Crystal  Symmetry  Method  Remark  ΔH_mix relative to HfMoSi (Pnma) and ZrMoSi (Pnma) [meV atom⁻¹]
Mo₄Zr₃HfSi₄  Pm  r²SCAN+SOC  doubtful: it includes the strain energy of another functional's geometry  0.778